Calculated properties

According to the mean of r2SCAN and BEEF-vdW, O_ads on Ir(111) covered with one monolayer of Al (strain = +4%) has a O adsorption energy at 1/4 ML of -4.92 eV, a O adsorption energy from 1/4 to 1/2 ML of -4.98 eV, a O adsorption energy from 1/2 to 1 ML of -5.36 eV, a change in work function at 1/4 ML of 0.09 eV, a upright O vibration at 1/4 ML of 465 cm⁻¹ and an energy of swapping the top two layers under oxygen of 0.99 eV/atom.
At the r2SCAN (VASP, four layers) level, chemisorbed oxygen on Mo(110) with -4% lattice strain shows a O adsorption energy at 1/4 ML of -4.30 eV, a O adsorption energy from 1/4 to 1/2 ML of -3.90 eV, a O adsorption energy from 1/2 to 1 ML of -3.31 eV, a change in work function at 1/4 ML of 0.018 eV and a upright O vibration at 1/4 ML of 538 cm⁻¹.